crystal	symmetry	system	functional	ΔE_CO* (BEEF-vdW) [eV]
ZrTa$_3$C$_3$As$_2$	P2/m	(001) facet, slab: large	BEEF-vdW, on RPBE's structures	-0.07
Pt$_6$AlSn$_5$	P$\bar{6}$2m	(11$\bar{2}$0) facet, slab: large	BEEF-vdW, on RPBE's structures	-0.71
ZrTa2Al2C2	R-3m	(0001) surface, slab: large	BEEF-vdW, on RPBE's structures	-1.55